With r2SCAN on HSE06 geometries, we obtain for Mo on Si's site in diamond cubic Si (space group Fd-3m) (charge -1, spin 1/2, about D2d symmetry, nucleus: Si with 4 Si at 2.36 Å, 6.67 Å from the atom with the most spin, mean of 8 alike) (remark: the isotropic part lacks core polarization) a ²⁹Si Fermi contact term of 3.41 MHz and an anisotropic ²⁹Si hyperfine constant b (A∥ = a + 2b) of 0.05 MHz.